strained cells' stresses (r2SCAN) predicts that HfRu2Si in Fm-3m (temperature: 600, bands: hse06, carriers: holes, doping: 19) has an AMSET input longitudinal modulus of 409 GPa.

strained cells' stresses (r2SCAN+rVV10) gives LiYSnTe3 in Imm2 (temperature: 600, bands: hse06, carriers: holes, doping: 19) an AMSET input longitudinal modulus of 71 GPa.

strained cells' stresses (r2SCAN+rVV10) predicts that CuTeSeBr in P21/c (temperature: 600, bands: hse06, carriers: holes, doping: 19) has an AMSET input longitudinal modulus of 37 GPa.

strained cells' stresses (r2SCAN+rVV10) gives MgTe2 in Pbca (temperature: 600, bands: hse06, carriers: holes, doping: 19) an AMSET input longitudinal modulus of 73 GPa.

strained cells' stresses (r2SCAN) gives Cu3TaSe2S2 in Cmm2 (temperature: 600, bands: hse06, carriers: holes, doping: 19) an AMSET input longitudinal modulus of 75 GPa.

strained cells' stresses (r2SCAN) gives zinc-blende AlSb an AMSET input longitudinal modulus of 99 GPa.

strained cells' stresses (r2SCAN) gives α-CdP2 an AMSET input longitudinal modulus of 102 GPa.

strained cells' stresses (r2SCAN+rVV10) gives V2O5 in P4/n (temperature: 900, bands: hse06, carriers: electrons, doping: 19) an AMSET input longitudinal modulus of 90 GPa.

strained cells' stresses (r2SCAN+rVV10) predicts that KMgSb in P4/nmm has an AMSET input longitudinal modulus of 49 GPa.

strained cells' stresses (r2SCAN+rVV10) gives GeHgTe4Zn in I-4 (temperature: 600, bands: hse06, carriers: electrons, doping: 19) an AMSET input longitudinal modulus of 58 GPa.

strained cells' stresses (r2SCAN) gives GaSnSbO6 in P42nm (temperature: 300, bands: hse06, carriers: electrons, doping: 19) an AMSET input longitudinal modulus of 355 GPa.

strained cells' stresses (r2SCAN+rVV10) predicts that BiGa3InKNa3Sb15 in Pm (temperature: 600, bands: hse06, carriers: electrons, doping: 19) has an AMSET input longitudinal modulus of 46 GPa.

strained cells' stresses (r2SCAN+rVV10) predicts that AuAsTe in C2/c (temperature: 600, bands: hse06, carriers: holes, doping: 19) has an AMSET input longitudinal modulus of 67 GPa.

strained cells' stresses (r2SCAN+rVV10) predicts that IrRhS3 in R-3 (temperature: 600, bands: hse06, carriers: holes, doping: 19) has an AMSET input longitudinal modulus of 290 GPa.

strained cells' stresses (r2SCAN) gives AgScTe2 in P6_3mc (temperature: 900, bands: hse06, carriers: holes, doping: 19) an AMSET input longitudinal modulus of 73 GPa.

strained cells' stresses (r2SCAN) gives Si2Te3 in C2 (temperature: 600, bands: hse06, carriers: electrons, doping: 19) an AMSET input longitudinal modulus of 23 GPa.